Simulation summary

## Sn2ZrS6, isolated sheet, on the lattice of Sn2GeS6
GGA-PBE results
ionization potential: 6.7 eV

## Tl3Ga3Se4Te2, isolated sheet
LDA results
remark: doubtful
ionization potential: 5.8 eV

## lead selenide (PbSe), isolated sheet
GGA-PBE results
ionization potential: 4.5 eV

## ZrSn3S8, sheet, -1.5% uniaxial strain in its plane, at right angles to a shortest lattice vector
r²SCAN results
ionization potential: 7.0 eV

## indium(I) chloride (InCl), isolated sheet
HSE06@PBE results
ionization potential: 5.8 eV

## WMoSe4, isolated sheet, -0.5% biaxial strain in its plane
HSE results
ionization potential: 5.6 eV

## WMoSe3Te, sheet, -1.5% uniaxial strain along a shortest lattice vector
rev-vdW-DF2 results
remark: doubtful
ionization potential: 5.5 eV

## In2TeSe, isolated sheet
HSE results
ionization potential: 5.6 eV